Crystal & Space group & System & lab value & Theory & Remark & Result \\
\hline
LaCuO3 & R-3c, No. 167 & uniaxial [0001] strain of +2.4% & - & LDA & - & electronic DOS in a window of about ±0.2 eV centered on the Fermi energy 0.278 states/eV per atom \\
Fe3Ge & Pm-3m & - & - & HSE06 & without LO-TO splitting & maximum zone-center phonon frequency (no LO-TO splitting) 296 cm-1 \\
K3HCl2 & P-3m1 & - & - & r2SCAN & - & ΔEf -1.6 eV atom⁻¹ \\
Mg6InAl & P4/mmm, No. 123 & - & - & r²SCAN+SOC & - & ΔEf 0.0 eV atom⁻¹ \\
Hf2Br5Cl & Amm2, No. 38 & - & - & HSE06+D3(BJ) & - & calculated band gap 0.7 eV \\
Lu2B2O4SeS & Cm, No. 8 & - & - & optB88-vdW & - & calculated minimum direct band gap 3.013 eV \\
Na5LiO6 & R32, No. 155 & - & - & PBEsol & - & ΔEf -1.0 eV atom⁻¹ \\
Sc4N3 & I4/mmm, No. 139 & - & - & r²SCAN+SOC & - & V/N 13 Å^3/atom \\
Ti3Al2 & R-3m, No. 166 & - & - & SCAN+rVV10 & - & ΔEf -0.4 eV atom⁻¹ \\
CaPd2Sb & R-3m, No. 166 & - & - & PET-OMAD-S (machine-learned potential) & - & V/N 21 Å^3/atom \\
CO2 (carbon dioxide) & P4_2/mnm, No. 136 & pressure: 4 GPa & - & HSE06+D3 & doubtful: two programs disagree under rVV10 & calculated minimum direct band gap 9.254 eV \\
Co2PtNiAl2 & P4mm, No. 99 & - & - & vdW-DF2 & - & net magnetic moment μ 0.2 μ_B/atom \\
MgLuNS & P4/mmm & - & - & PBEsol & doubtful: the k-mesh, or the interpolation on it, may be too coarse & average ε∞ 8.976 \\
TiZnGa & P-6m2, No. 187 & - & - & MS2 & - & electronic DOS in a window of about ±0.2 eV centered on the Fermi energy 0.392 states/eV per atom; average electron speed at the Fermi level 3.740 10⁵ m/s \\
rutile GeO2 & P42/mnm & +0.8% uniaxial strain along [001] & unstrained GeO2 (rutile, P42/mnm): band gap 4.68 eV & GW (G0W0@r²SCAN) & - & calculated band gap 4.1 eV \\
CsNaCdS2 & P3m1, No. 156 & - & - & PBEsol & - & C33 56.51 GPa; C44 19.28 GPa; Poisson's ratio from the Hill-averaged bulk and shear moduli 0.281; longitudinal sound velocity vl (polycrystalline) 3.632 km/s; shear sound speed (polycrystalline) 2.006 km/s; Debye temperature from elastic constants 219.8 K \\
Tl2PbICl3 & Cm, No. 8 & - & - & MVS & doubtful & reciprocal of the direction-averaged inverse hole effective mass 0.990 mₑ \\
chalcopyrite lithium indium diselenide & - & - & LiInSe2 (Pna21): refractive index 2.2977 (single crystal, at 1000 nm, least principal value, as-grown crystal, n_X) & r2SCAN & - & lowest optical phonon frequency at Γ (imaginary shown as negative) 65.15 cm-1; average ε∞ 5.335; isotropically averaged refractive index n(λ → ∞) 2.310; signed birefringence (nε − nω) 0.076 \\
GaAl2BP4 & Pmm2, No. 25 & - & - & PET-OMat-S (machine-learned potential) & - & mean phonon thermal conductivity κph at a temperature of 300 K 31.16 W/m·K; average lattice thermal conductivity of the isotopically pure crystal at 300 K 31.86 W/m·K \\
MgHg2Zn3S6 & P3m1, No. 156 & pressure: 1.5 GPa & - & DD-RSH-CAM & - & calculated minimum direct band gap 2.398 eV \\
La6IrO12 & R-3, No. 148 & - & - & r²SCAN+D3(BJ)-ATM & - & calculated band gap 1.1 eV \\
FeB (iron monoboride) & Cmcm, No. 63 & +2.4% biaxial strain in (001), no Poisson relaxation & - & MACE-MPA-0 (machine-learned potential) & - & strain energy Es 13.96 meV/atom; average in-plane normal stress (+ tensile, − compressive) 11.48 GPa \\
Hf3SiO8 & I-42m, No. 121 & lattice parameters set to Hf3GeO8 values & - & PBEsol & - & lowest optical phonon frequency at Γ (imaginary shown as negative) 85.24 cm-1 \\
Hg2Zn3S2Se3 & R3m, No. 160 & - & - & SOGGA & - & V/N 23 Å^3/atom \\